Calculated properties

Formula	Case	Method	Remark	Result
the aqueous cleavage of the Si-N bond of Si(OH)3-N(SiH3)2 (a cluster model of silicon nitride) by NH2O⁻	3 further explicit waters, etchant at 1 mol/L, associative path	LC-ωPBE-D3(BJ)/SMD//B3LYP-D4	this method missed its lab check; the change with temperature is unreliable; ωB97M-V's Si-N barriers are far below those from measured etch rates	log10 of the per-bond transition state theory rate in s⁻¹ at 80 °C in 1 M etchant 0.8
amorphous In-Ga-Zn oxide (In:Ga:Zn = 1:1:2)	O atom (bonded to 1 In, 1 Ga and 2 Zn; 3.61 Å from the defect) at interstitial H (charge -1; as a hydroxyl; nearest metals Zn at 2.6 Å, Zn at 2.6 Å, Ga at 2.6 Å, Ga at 2.6 Å and In at 2.9 Å)	DFT (r2SCAN)	such values missed their lab check; a learned potential made the glass; metals trap two of the electrons, and in HSE06 such forms are almost never as stable as charge +1; includes a lasting rearrangement of the glass	oxygen-17 quadrupolar coupling C_Q 4.01 MHz; η (EFG) 0.48
gas-phase reaction Ti(NEt2)4 + H2S → Ti(NEt2)3(SH) + HNEt2	-	ωB97M(2)//PBE0-D3(BJ)	not checked against measurements; the barrier from the reactants' complex may be much higher	one-step activation enthalpy at 298 K relative to the separated reactants 3.4 kJ/mol
0.9 HF per nm² adsorbed on hydroxylated wurtzite ZnO(0001) with 5.6 bridging OH per nm²	A = 1.08 nm² per surface cell	r²SCAN+rVV10	a rebuilt layer, which a real surface needn't reach; the polar slab has an unscreened field	number of severed backbonds in the slab cell 7
gas-phase reaction Ge(iPr)4 → GeH(iPr)3 + propene	-	CCSD(T)//PBE0-D3(BJ)	not checked against measurements	H$_{TS}$ − H$_{reactants}$ at 298 K, single step 383.6 kJ/mol
N dangling bond (backed by two Si and one Al) with Se in place of the N near the interface of Si3N4 on the polar faces of Al0.25Ga0.75N	1.1 Å into the amorphous Si3N4 from interface 1, the metal face, (0001), of Al0.25Ga0.75N against Si3N4	HISS	one site in one model; not checked against measurements	passivation reaction energy (negative if exothermic) exchanging atoms with trigonal Se and N2 molecules (Fermi level at mid-gap of Al0.25Ga0.75N) 0.51 eV
gaseous Rh(SiH3)Cl2	-	ωB97M-V//ωB97X-D3(BJ)	-	relative energy of the singlet (triplet taken as zero) 14.3 kJ/mol
Ni(iPr-amd)2 adsorbed on Al/Ni-terminated NiAl(110) precovered with 7.3 CH3 per nm²	1.64 nm² cell, iPr-amd: N,N'-diisopropylacetamidinate	rev-vdW-DF2	-	total net Bader charge summed over the adsorbate atoms 0.06 e; adsorbate-induced work function change -0.64 eV; largest harmonic frequency of the adsorbed species 3074 cm⁻¹
[CdF$_{2}$(H$_{2}$O)$_{4}$] species in an aqueous medium	singlet with a distorted octahedral ligand arrangement	B3LYP-D4/C-PCM with no outer waters	-	harmonic wavenumber of the highest-frequency mode 3831 cm⁻¹
NH$_{3}$/δ-Ni$_{2}$Si(100), Ni-terminated surface (lattice constants c > a > b)	lateral cell area: 1.05 nm²	rev-vdW-DF2	-	Φ at 6.7 adsorbates per nm² 2.32 eV; q$_{Bader}$ per adsorbate (average, 6.7 nm⁻²) -0.02 e
freestanding (100)-oriented nonpolar Pbcn HfO$_{2}$ thin film with a thickness of 4 cation layers	clean slab, indexed to a 4.9 × 5.7 × 5.2 Å bulk cell	r²SCAN+rVV10	not checked against measurements	mean QTAIM charge of the cations in cation plane 1 from the surface (top and bottom averaged) 2.54 e; mean QTAIM charge of the cations in cation plane 2 from the surface (top and bottom averaged) 2.66 e
gaseous SiH(OH)⁻	doublet, anion of: hydrido(hydroxo)silicon	ωB97X-D3(BJ)	-	Hirshfeld partial charge on silicon -0.53 e; Hirshfeld charge on the terminal H atom bonded to the central Si -0.18 e; total Hirshfeld charge on the hydroxido ligand -0.29 e; Hirshfeld N$_{α}$ − N$_{β}$ for the Si atom 0.87; spin population (Hirshfeld) of the terminal hydrogen attached to the central silicon 0.04; Hirshfeld spin population on the hydroxo ligand 0.09
the aqueous oxidation of the Ge-Si bond of GeH2(SiH3)-SiH3 (a cluster model of SiGe) by Cl2	3 further explicit waters, etchant at 1 mol/L, one-step oxidation	LC-ωPBE-D3(BJ)/SMD//B3LYP-D4	this method missed its lab check; ωB97M-V's barriers for Ge and SiGe are far above those from measured etch rates	Gibbs free energy barrier at 25 °C (largest rise from the reactants or any preceding minimum) 119.3 kJ/mol; log10 of the per-bond transition state theory rate in s⁻¹ at 25 °C in 1 M etchant -8.1
amorphous In-Ga-Zn oxide (In:Ga:Zn = 1:2:1)	O atom (bonded to 2 Ga and 1 Zn; to 3 Ga and 1 Zn without the defect; 3.98 Å from the defect) at interstitial H (charge -1; as a hydroxyl; nearest metals Zn at 2.4 Å, Ga at 2.5 Å, Zn at 2.6 Å, Ga at 2.7 Å and Zn at 2.7 Å)	LAK on r²SCAN geometries	such values missed their lab check; a learned potential made the glass; it may ionize in a larger cell; metals trap two of the electrons, and in HSE06 such forms are almost never as stable as charge +1	oxygen-17 quadrupolar coupling C_Q 3.93 MHz
zircon-type hafnium silicate	F–H defect pair ($\mathrm{F_{O}}$–$\mathrm{H_{i}}$), charge 0, C1 symmetry, local vibrational mode: the highest of 4, mainly a stretch of Si-H	RPBE at r²SCAN's lattice	-	harmonic mode frequency ω (96-site supercell, Brillouin zone sampled at one point) 2292 cm⁻¹
adsorbed XeF$_{2}$ on bare Co(0001)	coverage 1.19 per nm², reacted: split into Xe (unbound) and 2 × F (on Co), 2 Xe-F bonds opened	vdW-DF2	the same calculation in r2SCAN+rVV10 missed its lab check	adsorption energy with surface reaction, referenced to the gas-phase molecule (exothermic negative) -5.18 eV
CO on Si(100)-(2×1) with each dimer atom capped by a single H	associative (non-dissociative) adsorption at 0.85 nm⁻²	ωB97M-V//r²SCAN+rVV10	not checked against measurements; at best metastable, as a reacted form is lower in r2SCAN+rVV10	E$_{ad}$ (negative values indicate attraction to the surface) -0.19 eV
HBr-mediated In–Sb bond scission in the InSb model cluster In(OH)$_{2}$(H$_{2}$O)-SbH$_{2}$ in water	explicit solvation by 3 extra waters, 1 molar etchant in preassociated form, direct channel, not via an adduct	ωB97M-V/C-PCM//B3LYP-D4	this method missed its lab check; includes the metal's uptake of water; the metal may hold too few waters	ΔG$_{RC}$ relative to isolated reactants (T = 25 °C) -56.6 kJ/mol; Gibbs energy at 25 °C of the hydrogen-transfer transition state TS1 with respect to the infinitely separated reactants 79.7 kJ/mol; Gibbs free energy of the intermediate (bond intact, no new ligand other than water on the metal) relative to the separated reactants at 25 °C 38.7 kJ/mol; Gibbs energy of the second transition state relative to the separated reactants (In-Br forms and In-Sb breaks, 25 °C) 55.0 kJ/mol; G(product complex) − G(separated reactants) at 25 °C -0.6 kJ/mol
gaseous P(NMe2)3⁺	doublet, cation of: tris(dimethylamino)phosphine	ωB97X-D3(BJ)	-	P–N distance (center to ligand) 1.638 Å; N–P–N angle 110 deg
initially bare diamond(100), with symmetric dimers (2×1), after adsorbing 2.0 F per nm²	1.01 nm² cell	r²SCAN+rVV10	r2SCAN+rVV10's magnetism here may be an artefact	mean Bader charge before modification of surface C bonded to 1 F of the added atoms -0.04 e; average Bader charge on surface C atoms with 1 added F, after surface modification 0.63 e; average backbond length to C before the modification for surface C bound to 1 of the added F (intact backbonds only) 1.469 Å; average length of the unbroken C–C back bonds after surface modification, for surface C atoms with 1 added F attached 1.557 Å
H$_{2}$SO$_{4}$-mediated Hf–O bond scission in the HfO$_{2}$ model cluster Hf(OH)$_{3}$-OHf(OH)$_{3}$ in water	reactants plus 3 explicit H2O, preformed etchant complex conc. 1 M, incoming group attaches to the metal first	ωB97M-V/SMD//B3LYP-D4	this method missed its lab check; in ωB97M-V/SMD it lies below a neighboring minimum, so is no barrier from that side; includes the metal's uptake of water; the metal may hold too few waters; forms with a further bridge, which can be much lower, were left out	relative free energy of the second transition structure (H transfer) at 25 °C, with the sum of the isolated reactants set to zero -144.9 kJ/mol
near-interfacial V_O defect containing 2 added H atoms, a-HfO$_{2}$ on a-InGa$_{3}$Zn$_{2}$O$_{8}$	in the amorphous InGa$_{3}$Zn$_{2}$O$_{8}$, 1.4 Å away from interface 1	TASK	one site in one model; shallow levels aren't counted; the passivant doesn't stay bonded at the defect; includes a wider rearrangement of the stack	stable charge state at the a-InGa$_{3}$Zn$_{2}$O$_{8}$ VBM 4 e; equilibrium defect charge in the n-type limit, E$_{F}$ = E$_{C}$ of amorphous InGa$_{3}$Zn$_{2}$O$_{8}$ 2 e
pre-reaction adduct of HF with the NHSiH$_{2}$NHSiH$_{2}$ ring en route to NH$_{2}$SiH$_{2}$NHSiH$_{2}$F in the gas phase	singlet; second reactant: a molecular model of a silazane ring of two Si; surface modeled: silicon nitride	ωB97M-V//ωB97X-D3(BJ)	not checked against measurements; a structure keeps a stray imaginary mode	enthalpy relative to the separated reactants at 298 K -31.5 kJ/mol
amorphous InGaZnO4 (cooled at 270 K/ps)	24 In atoms, defect-free, quenched sample 8	DFT (r2SCAN)	not checked against measurements; a learned potential made the glass	In 1s XPS binding energy shift from the all-In average (initial-state approximation, mean of the 15 sites coordinated to 5 O) 0.10 eV; In 1s XPS binding energy shift from the all-In average (initial-state approximation, mean of the 9 sites coordinated to 6 O) -0.16 eV